## chalcopyrite ZnSnN2, (110) slab, thickness t = 5.0 Å
DFT-PBEsol results
computed band gap: 0.59 eV

## Ga3N2P (No. 36)
PBEsol+D3 results
computed band gap: 1.83 eV